First-principles data

SCAN predicts that In$_{2}$Ga$_{3}$P$_{3}$TeSe$_{2}$ (Pmm2) (remark: doubtful: it includes the strain energy of another functional's geometry) has a ΔE$_{mix}$ vs. Pmm2 In$_{2}$Ga$_{3}$P$_{3}$Se$_{3}$ and Pmm2 In$_{2}$Ga$_{3}$P$_{3}$Te$_{3}$ of -7.588 meV/atom.